DFT results

[PBE] Ga2AlAs2Sb (space group P3m1), (11-20) surface plane, 6.3 Å thick: theoretical smallest direct gap = 0.454 eV
[LDA] fluorite-type CoSi2 (space group Fm-3m), (110) surface plane, 9.4 Å thick: work function = 5.09 eV; vs observed: CoSi2 (Fm-3m): work function 4.4 eV
[PBE] TiSiO4 (space group P2), Al substituting for Ti (site 2 of 2), 1 in 6: substitution energy = 3.04 eV
[PBE] tungsten aluminum bismuth antimonide (W4Al4BiSb3) (space group Imm2): mean distance from Sb to its 10 nearest neighbours = 2.879 Å
[PET-OMat-S (machine-learned potential)] tin sulfide (SnS2), V_S^0 in a sheet, 36-atom supercell, Sn-rich conditions: formation energy = 0.98 eV
[PBEsol] HfZrSiGeO8 (space group I-4m2), neutral O vacancy (next to 1 Si), 36-atom cell: theoretical widest gap near the Fermi level = 2.406 eV, theoretical gap between filled and empty levels = 2.406 eV
[PBE] sodium beryllium arsenide (NaBeAs) (space group P63/mmc), (11-20) surface plane, 3.8 Å thick: theoretical band gap = 1.72 eV
[PET-OMat-S (machine-learned potential)] MoPb2 intermetallic (space group P3212), P_Pb, sublattice concentration 1/18: substitution energy = -1.45 eV
[PBE] In4Ga4Sb7As (space group Pm): mean distance from Sb to its 4 nearest neighbours = 2.781 Å, mean distance from As to its 4 nearest neighbours = 2.658 Å
[r²SCAN] TiTaGe2Si2 (space group C2): volume = 15.1 Å³/atom
[PW91] BeZn2S2Se (space group P3m1), (11-20) surface, 3.7 Å film (remark: doubtful: it includes the strain energy of another functional's geometry): surface energy = 0.22 J/m2
[PBEsol] Mg2SnGeN4 (space group Pc): hole mass (harmonic mean over directions) = 0.514 m_e, shear modulus (Hill average) = 70.22 GPa, Young's modulus (Hill average) = 180.3 GPa, Poisson's ratio (Hill average) = 0.284, longitudinal speed of sound in a polycrystal = 6.974 km/s, transverse speed of sound in a polycrystal = 3.833 km/s